{"compound": "gas-phase reaction SiH(NMe2)3 → SiH(NMe2)2 + NMe2", "method": "a collision-limit estimate on r²SCAN-D4//PBE0-D3(BJ)", "remark": "not checked against measurements", "upper-bound log10 k(p→∞) at 200 °C, with k in s⁻¹": -19.6, "upper-bound log10 k(p→∞) at 300 °C, with k in s⁻¹": -12.6, "upper-bound log10 k(p→∞) at 400 °C, with k in s⁻¹": -7.6}
{"compound": "zinc-blende Si0.5Ge0.5", "system": "interstitial tantalum (Ta(i)) diffusion, an ordered alloy, path: the lowest for long-range travel, charge +1", "method": "r2SCAN", "remark": "not checked against measurements", "migration barrier at a hydrostatic volumetric strain of -1.5% [eV]": 2.122, "migration barrier at a hydrostatic volumetric strain of +1.5% [eV]": 1.893, "migration energy at -2% biaxial strain in the (001) plane for the most favorable orientation [eV]": 2.144, "migration energy at +2% biaxial strain in the (001) plane for the most favorable orientation [eV]": 1.785, "diffusion barrier for the most favourable orientation under uniaxial [110] loading, strain -1% [eV]": 2.025, "diffusion barrier for the most favourable orientation under uniaxial [110] loading, strain +1% [eV]": 1.916}
{"compound": "gas-phase dissociation BF3(py) → BF3 + pyridine", "system": "py: pyridine", "method": "ωB97M-V//ωB97X-D3(BJ)", "remark": "not checked against measurements", "bond dissociation energy at 0 K [eV]": 1.00}
{"compound": "La- and F-doped o-HfO2 (Pca2₁), La on 3.12% of cation sites and F on 1.56% of anion sites", "system": "unstressed, a single quasi-random Hf31LaO63F supercell, uniform P reversal in which polar and spacer layers trade places", "method": "LDA", "remark": "not checked against measurements", "transition-state energy for polarization switching, relative to the initial polar state [meV per formula unit]": 130.6, "ΔE(reversed − initial), same dopant site occupancy [meV per formula unit]": 14.9, "half of the polarisation reversal 2P_s along the c-axis [μC cm⁻²]": 54.9}
{"compound": "free pair of neutral carbon and chlorine atoms", "system": "lowest-energy state found, separate α and β spatial orbitals", "method": "scalar-relativistic r²SCAN", "mean-square total spin ⟨S²⟩ at a distance of 0.35 Å": 0.76, "mean-square total spin ⟨S²⟩ at a distance of 0.4 Å": 0.76, "mean-square total spin ⟨S²⟩ at a distance of 0.45 Å": 0.76, "mean-square total spin ⟨S²⟩ at a distance of 0.5 Å": 0.76, "mean-square total spin ⟨S²⟩ at a distance of 0.6 Å": 3.75, "mean-square total spin ⟨S²⟩ at a distance of 0.7 Å": 3.76}
{"compound": "Pca2₁ Hf0.5Zr0.5O2 with 6.25% Ce on the cation sites", "system": "0% biaxially strained (001) film, disorder represented by a single Hf15Zr15Ce2O64 SQS, concerted polarization flip, polar and spacer layers exchanging roles", "method": "r2SCAN", "remark": "not checked against measurements", "transition-state energy for polarization switching, relative to the initial polar state [meV per formula unit]": 52.5, "ΔE(reversed − initial), same dopant site occupancy [meV per formula unit]": -0.3, "half of the polarisation reversal 2P_s along the c-axis [μC cm⁻²]": 49.2}
{"compound": "bare Ru(0001)", "system": "reaction Hf(NEtMe)4 → C12H31HfN4* + H* (by C-H scission; Hf(NEtMe)4 = tetrakis(ethylmethylamido)hafnium) at a full inhibitor layer of (dimethylamino)trimethylsilane (bound by SiMe3(NMe2) → SiC5H14N* + ½ H2; 1.9 per nm²), 1.57 nm² cell", "method": "r²SCAN+rVV10", "remark": "not checked against measurements; an unconfirmed saddle; the inhibitors move aside, over an unknown barrier", "transition-state energy referenced to the reactants at infinite separation [eV]": -0.01, "activation energy from the adsorbed state [eV]": 0.70, "change in transition-state energy due to the inhibitor (inhibited − uninhibited, most favorable site on each) [eV]": 3.45}
{"compound": "O-deficient site (V_O) with added N close to the a-SiO2/a-InGaZnO4 interface", "system": "0.8 Å into the a-InGaZnO4 from interface 1", "method": "TASK", "remark": "one site in one model; includes a wider rearrangement of the stack; the same calculation in HSE06 missed its lab check", "(+3/0) charge transition level above the VBM of amorphous InGaZnO4 [eV]": 1.06}
{"compound": "N dangling bond (backed by two Si) near the interface of Si3N4 on the polar faces of GaN", "system": "GaN(000-1)/a-Si3N4, N face, interface 2, distance 3.4 Å into a-Si3N4", "method": "HSE06", "remark": "one site in one model; the defect moves or rebonds away from this site; this method missed its lab check; includes rebonding", "configuration-coordinate difference ΔQ between the +1 and 0 charge states [amu^½ Å]": 6.7}
{"compound": "Si(111), with one H on each top Si atom", "system": "etch step (*Si)SiH(OH)2 + HCl(g) → *SiH + SiHCl(OH)2(g) (HCl breaking the last Si-Si back bond), 1.15 nm² cell", "method": "r²SCAN+rVV10", "remark": "its k-points omit Γ, so the gap may be too wide", "theoretical E_g of the thin slab before reaction, surface states included [eV]": 1.43, "theoretical electronic band gap of the thin slab in the transition structure, with surface states included [eV]": 1.43, "theoretical gap between the highest occupied and lowest unoccupied levels of the thin slab, surface states included, after the step and loss of any gaseous product [eV]": 1.43}
{"compound": "NH* → H* + N* on Cu(111)", "method": "rev-vdW-DF2", "remark": "this method missed its lab check", "E_a from the adsorbed reactant [eV]": 2.10}
{"compound": "reaction MoO(CH3)F3* + H* → MoOF3* + CH4* on the Mo(110) surface", "method": "RPBE//rev-vdW-DF2", "remark": "this method puts whole depositions too far uphill", "Δ_rE for separately adsorbed species [eV]": -0.54}
{"compound": "aqueous cleavage of the Si-O bond of Si(CH3)3-OSiH3 (a cluster model of a low-k organosilicate) by HO2⁻ (keeping its O-O bond)", "system": "explicit solvation by 3 further H2O, 1 mol dm⁻³ etchant, by an associative mechanism", "method": "r²SCAN-D4/SMD//B3LYP-D4", "remark": "this method missed its lab check", "reactant-complex free energy at 25 °C, referenced to the free reactants [kJ mol⁻¹]": 20.6, "ΔG of TS1 for Si-O bond formation at 25 °C with respect to the separate reactants [kJ mol⁻¹]": 55.9, "Gibbs free energy of the intermediate (adduct) relative to the separated reactants at 25 °C [kJ mol⁻¹]": 52.3, "Gibbs energy of the Si–O cleavage transition state (TS2) at 25 °C measured from the reactants at infinite separation [kJ mol⁻¹]": 62.5, "ΔG_PC relative to isolated reactants (T = 25 °C) [kJ mol⁻¹]": 7.3}
{"compound": "amorphous InZnO_x (In/Zn = 1/1)", "system": "Zn atom (neighbours O at 1.85, 1.87 and 1.97 Å; nearest metal Zn at 2.98 Å; 2.33 Å from the defect) at an O vacancy (charge +2; the missing O was bonded to 2 In and 2 Zn; nearest metals Zn at 2.3 Å, In at 2.5 Å, In at 2.7 Å, Zn at 3.1 Å and Zn at 3.2 Å)", "method": "r2SCAN", "remark": "not checked against measurements; a learned potential made the glass; without the cell's charged background, about 0.2 eV higher per unit of positive charge; with the core hole its sign may differ", "initial-state Zn 1s binding energy relative to the average for zinc in the defect-free film [eV]": 1.09, "initial-state chemical shift of the Zn 1s XPS binding energy from the same atom's defect-free value [eV]": 1.02}
{"compound": "amorphous Al2O3 with 7.2 OH/nm²", "system": "reaction O-H* + AlMe2(OiPr) → O-AlMe2* + iPrOH (AlMe2(OiPr) = isopropoxodimethylaluminium), simulation cell cross-section 1.11 nm²", "method": "ωB97M-V//r²SCAN+rVV10", "remark": "r2SCAN+rVV10 missed its lab check on barriers; an unconfirmed saddle; includes a surface proton's move; one patch of a glass that a learned potential made; the slab has a lower form", "activation energy from the adsorbed state [eV]": 0.41}
{"compound": "MoN", "space_group": "Pnma", "system": "H bound to the Mo vacancy", "method": "RPBE on rescaled r²SCAN geometries", "remark": "not checked against measurements", "log₁₀ c_v for 50% H trapping at 100 °C (c_v in vacancies per host atom)": -19.5, "log₁₀ c_v for 50% H trapping at 400 °C (c_v in vacancies per host atom)": -11.0, "log₁₀ c_v for 50% H trapping at 800 °C (c_v in vacancies per host atom)": -7.0}
{"compound": "hydroxylated m-HfO2(-111) with 2.3 terminal and 2.3 bridging OH groups per nm²", "system": "band of the Si-O stretch of O bonded to two Hf and Si (mixed with the skeletal bend at Si bonded to three C and O; one mode per cell) at the reacting site after the step O-H* + SiMe3(NMe2) → O-SiMe3* + HNMe2, supercell cross-section 1.3 nm²", "method": "PBEsol", "remark": "not checked against measurements; the product may have lower forms; rough, from few k-points", "I_IR per cell (in-plane, x + y) [km/mol]": 6.8}
{"compound": "amorphous In-Ga-Zn-O (In:Ga:Zn = 5:1:3)", "system": "O atom (bonded to 3 In and 1 Zn; 3.83 Å from the defect) at interstitial H (charge +1; as a hydroxyl; nearest metals Zn at 2.4 Å, In at 2.7 Å, In at 2.9 Å, In at 2.9 Å and In at 2.9 Å)", "method": "LAK on r²SCAN geometries", "remark": "such values missed their lab check; a learned potential made the glass; includes a lasting rearrangement of the glass", "NQCC C_Q for ¹⁷O [MHz]": 2.69}
{"compound": "α-quartz SiO2", "space_group": "P3221", "system": "vacancy–phosphorus complex (v(O)–P(Si)), overall spin moment 0 μB when the defect charge is +3, 1 μB when it is +2, metastable arrangement when it is +3", "method": "HSE06", "remark": "the pair isn't bound at some charges; an unsure charge correction; such values missed their lab check", "effective phonon energy at charge +3, +3/+2 configuration coordinate [meV]": 34, "ΔE_rel at q = +2, initial geometry q = +3 [eV]": 3.33, "S (q = +2, from the q = +3 geometry)": 66, "effective phonon energy at charge +2, +3/+2 configuration coordinate [meV]": 47}
{"compound": "amorphous In-Ga-Zn-O (In:Ga:Zn = 2:1:1)", "system": "O atom (bonded to 2 In and 1 Ga at 1.87 to 2.19 Å), sample 2, generated by quenching, no defect introduced", "method": "r2SCAN", "remark": "such values missed their lab check; a learned potential made the glass", "NQCC C_Q for ¹⁷O [MHz]": 5.43, "electric field gradient asymmetry parameter": 0.46}
{"compound": "abstraction reaction SiH2I2 + SiH3 → SiH2I + SiH3I in the gas phase", "method": "CCSD(T)//ωB97X-D3(BJ)", "ΔH of reaction at 298 K [kJ mol⁻¹]": -5.7}
{"compound": "a free-standing (011) film of 8 cation layers cut from polar orthorhombic (Pca21) Hf0.5Zr0.5O2", "system": "polar axis c, Hf and Zr in alternate planes, 1×2 cell, with 1 × (F⁻ added on the positive face and O replaced by F on the negative face) per 75 Å² cell", "method": "r²SCAN+rVV10", "remark": "not checked against measurements; includes the effect of the field from its faces' net charge; rough, as the bare film leaves this phase", "energy change ΔE on adding charges to the faces of the bare film by uptake of HF and loss of H2O (per pair, negative when favoured) [eV]": -1.243}
{"compound": "CdS", "space_group": "P63mc", "system": "(0001) intrinsic stacking fault with ...ABABCBCB... stacking, stretched by 3% perpendicular to the plane, with the work term for that constant stress included", "method": "HSE06 on r²SCAN geometries", "electron potential-energy step across the fault, towards the cation face [eV]": -0.032}
{"compound": "Rh(CH2CHCH2)3 + (CH3)2NNH2 → Rh(CH3N(CH3)NH)(CH2CHCH2)2 + CH3CHCH2 (protonolysis, gas phase)", "method": "PW6B95-D3(BJ)//ωB97X-D3(BJ)", "remark": "the same calculation in ωB97M-V missed its lab check on transition metals' reaction enthalpies", "ΔH of reaction at 298 K [kJ mol⁻¹]": 15.8}